DFT results

compound & space group & functional & remark & highest zone-center phonon frequency [cm-1] \\
\hline
CPtSiSn & R3m & rev-vdW-DF2 & without LO-TO splitting & 754 \\
PtNiSi & F-43m & PBE & without LO-TO splitting & 265 \\
MgSe & P6₃mc & PBE & without LO-TO splitting & 313 \\
Pb2SnTiO6 & P4/mmm & PBEsol & without LO-TO splitting & 745 \\